First-principles data

When the wet-etch step in which aqueous HF2⁻ breaks the Si-Ge bond of the SiGe cluster model SiHF2-GeH3 (associative attack at 1 molar etchant, with 3 more water molecules included explicitly) is calculated with PBE0-D3(BJ)/SMD//B3LYP-D4 (remark: this method missed its lab check; in ωB97M-V/SMD it lies below a neighboring minimum, so is no barrier from that side), the free energy of the Si–F bond-forming transition state TS1 relative to the isolated reactants at 25 °C is 27.7 kJ mol⁻¹ and the free energy of the H-transfer transition state TS4 relative to the isolated reactants at 25 °C is -1.4 kJ mol⁻¹.
We ran r²SCAN+rVV10 on one NH3 molecule in hydrogenated amorphous silicon nitride (SiN:H) with 20% H (modelled as Si44N62H26) (at one cell's lowest site, centred 2 Å from the nearest atom of the undisturbed glass, closest contact N to H 1.86 Å, at rest) (remark: the glass is a bond-switching model; for the intact gas, which may also react with the glass) and found that its 7th highest harmonic vibrational wavenumber of the guest in the rigid glass is 440 cm⁻¹, its 8th highest harmonic vibrational wavenumber of the guest in the rigid glass is 360 cm⁻¹, its 9th highest harmonic vibrational wavenumber of the guest in the rigid glass is 200 cm⁻¹, its 10th highest harmonic vibrational wavenumber of the guest in the rigid glass is 130 cm⁻¹ and its 11th highest harmonic vibrational wavenumber of the guest in the rigid glass is 110 cm⁻¹.
When P63mc GaN containing 1.2×10²¹ cm⁻³ of Sn_Ga substitutional defects (2.78% of Ga sites) (periodic dopants in the neutral charge state, lattice vectors of the r2SCAN-relaxed undoped host, spin-orbit effects omitted) is calculated with HSE06 on r²SCAN geometries (remark: not checked against measurements), the doped-to-undoped band velocity ratio at the Fermi surface, corrected for supercell band folding is 0.96, the Fermi-surface spectral weight of the unfolded band is 78 %, the Sn-projected weight of the band at E_F is 8.8 % and the contribution of the replaced host atom to the band at the Fermi surface before doping is 1.0 %.
We ran ωB97M-V/SMD//B3LYP-D4 on the first intermediate in the aqueous cleavage of the Si-N bond of Si(NHSiH3)2(NH2)-NH2 (a cluster model of silicon nitride) by water (helped by H3PO4) (3 further explicit waters, etchant at 1 mol/L, associative path; at this point: adduct) and found that its Wiberg bond order between the central Si and the leaving N is 0.77, its intrinsic atomic orbital (IAO) charge on the Si center is 1.71 e, its IAO atomic charge on the departing N atom is -1.00 e and its Si-O Wiberg bond order (new bond) is 0.47.
We ran RPBE//r²SCAN+rVV10 on the etch step Br2(g) → Br (near the surface, with no covalent bond to it) + Br (on its neighbour Si), with none of the surface's bonds parted, where Br isn't free, but shares its unpaired electron with Br, 2.9 Å away (the first reaction of Br2 near the Si-Si back bond of (*Si)2(*SiBr)SiBr) on Si(100)-(2×1), with one Br on each dimer atom (1.18 nm² cell) (remark: not checked against measurements) and found that its binding energy of the reactant on the surface before reaction (negative if bound) is 0.11 eV.
When an N atom (in C9H24HfN3O3; bonded to 2 C and Hf, and to Hf of the surface; one of 2 alike) of the adsorbed product of the step O-Hf(NEtMe)3* + O3 → O-Hf(NEtMe)2(NMeCHMe-OOOH)* (earlier: Hf(NEtMe)4 binds at O-H and loses NEtMe as HNEtMe) on hydroxylated monoclinic HfO2(-111), with 2.3 terminal OH and 2.3 bridging OH per nm² (coverage 0.76 per nm²) is calculated with PBEsol ΔSCF on r²SCAN+rVV10 geometries (remark: its lab check passed, but had no case like this; the product may have lower forms), the N 1s BE (vs. E_vac of the adsorbate-free surface, one-point calibration to experiment) is 403.36 eV.
When Pt(111) with one Pt atom 2.3 Å below the surface replaced by N (N shifts off the site during geometry optimization) is calculated with BEEF-vdW on rescaled rev-vdW-DF2 geometries (remark: the same calculation in rev-vdW-DF2 missed its lab check on pure metals; metastable, as the impurity lies over 1 eV lower away from the site), the substitution energy E_sub with NH3 gas minus 3/2 H2 as the N reservoir and solid Pt as the Pt reservoir is 3.17 eV and the energy of the impurity at this site relative to the same kind of site 4.6 Å deep (negative means more stable here) is -0.12 eV.
When the reaction C2H4* → CH2CH* + H* on Si-terminated TaSi2(10-12) is calculated with rev-vdW-DF2 (remark: this method missed its lab check), the barrier height from the adsorbed reactant to the transition state is 0.71 eV and the E_a,app (from the gas-phase reactant) is -0.35 eV.
When an isolated slab with 8 metal-atom layers built from bulk ferroelectric Pca21 ZrO2 in the (100) orientation (bulk polarization along c, pristine surfaces) is calculated with r²SCAN+rVV10 (remark: not checked against measurements), the surface stress σ_s parallel to the 5.06 Å side of the cell (+ tensile, − compressive) is 0.89 N/m, the surface stress in the in-plane direction orthogonal to the 5.06 Å edge of the surface cell (positive values tensile) is 0.83 N/m and the magnitude of the surface shear stress along the 5.06 Å cell edge is 5.46 N/m.
When an O atom (bonded to 3 Al at 1.74 to 1.90 Å; 2.6 Å from the defect's centre; 4.7 Å into the amorphous Al2O3 from the interface) at an O vacancy (charge +2; 5.4 Å into the amorphous Al2O3 from the interface) in a stack of a-Al2O3/β-Ga2O3(-201) is calculated with r²SCAN ΔSCF on HSE06 geometries (remark: atoms' shifts narrowly missed their lab check; one small model of the interface; the glass has partly ordered; includes a wider rearrangement of the stack; atoms move off their sites; includes this model's interface dipole), the core-level O 1s binding-energy shift (relative to the mean line inside the β-Ga2O3 without the defect) is 0.68 eV.
We ran r²SCAN-D4//ωB97X-D3(BJ) on the gas-phase dissociative electron attachment e⁻ + AgCl(NH3) → Ag(NH3) + Cl⁻ (remark: not checked against measurements) and found that its thermochemical onset at 0 K is 0.66 eV.
When an In atom (neighbours O at 1.97, 2.04, 2.13 and 2.17 Å; nearest metal In at 3.16 Å; 2.5 Å from the defect) at an O vacancy (charge +1; the missing O was bonded to 1 In and 3 Zn; nearest metals Zn at 1.6 Å, Zn at 1.9 Å, In at 2.5 Å, Zn at 3.2 Å and Zn at 3.5 Å) in non-crystalline In–Ga–Zn oxide with [In]:[Ga]:[Zn] = 2:1:2 is calculated with r2SCAN (remark: not checked against measurements; a learned potential made the glass; this method's Ga and In couplings were 30 to 70% too small in two measured radicals; the isotropic part lacks core polarization; this form is never the stable one in HSE06), the ¹¹⁵In Fermi contact hyperfine coupling is 180 MHz, the ¹¹⁵In hyperfine coupling tensor principal component (smallest in magnitude) is 165 MHz, the principal ¹¹⁵In hyperfine coupling constant of intermediate magnitude is 169 MHz and the principal ¹¹⁵In hyperfine coupling constant of greatest magnitude is 205 MHz.
When the initial uptake of tetrakis(ethylmethylamido)hafnium with no inhibitor on amorphous Si3N4 with 4.3 NH2 and 4.3 NH per nm² versus amorphous SiO2 with 4.1 OH per nm² (precursor at 10 Pa) is calculated with transition-state theory on r²SCAN+rVV10 (no better than guessing on published processes) (remark: this method missed its lab check on sticking probabilities; first steps on ideal surfaces, not a film's selectivity; one patch of a glass that a learned potential made; the slab has a lower form; this approach missed its lab check on selectivity; uptake on SiO2 may be too high), the orders of magnitude by which the uptake rate on Si3N4 exceeds that on SiO2 at 150 °C is -0.3, the orders of magnitude by which the uptake rate on Si3N4 exceeds that on SiO2 at 250 °C is -1.7 and the orders of magnitude by which the uptake rate on Si3N4 exceeds that on SiO2 at 350 °C is -2.8.
When Mg interstitial in hydrogenated amorphous silicon (a-Si:H, 10 at.% H) (total cell charge 0, mean over cells of the lowest-energy site) is calculated with HSE06 on r²SCAN geometries (remark: not checked against measurements; a learned potential made the glass), the E_sol (ref. free Mg atom) is -1.89 eV.
We ran transition-state theory on HSE06-D3(BJ)//r²SCAN+rVV10 on the reaction SiHCl3(g) → SiCl3* + H* (dissociative adsorption; SiCl3 goes to the C atom and H to the Si atom) at an atom of a step's edge and the lower terrace's nearest (bare C and bare Si) on bilayer-stepped 4H-SiC(0001), otherwise H-saturated (A = 2.62 nm² per surface cell) (remark: r2SCAN+rVV10 missed its lab check on barriers) and found that its log10(rate/s⁻¹) per free site from the gas at 1 Torr, 1100 °C is 3.1, its log10(rate/s⁻¹) per free site from the gas at 1 Torr, 1350 °C is 2.9 and its log10(rate/s⁻¹) per free site from the gas at 1 Torr, 1600 °C is 2.7.
When an In atom (bonded to 5 O; 2.68 Å from the defect) at interstitial H (charge -1; as H on metal; nearest metals Zn at 1.7 Å, In at 1.9 Å, Zn at 2.3 Å, In at 2.7 Å and In at 3.3 Å) in amorphous In-Ga-Zn oxide (In:Ga:Zn = 3:1:1) is calculated with HSE06 on r²SCAN geometries (remark: such values missed their lab check, which had only other elements; a learned potential made the glass; usually not the lowest form at this charge; includes a lasting rearrangement of the glass), the ¹¹⁵In quadrupolar coupling constant C_Q is 163 MHz.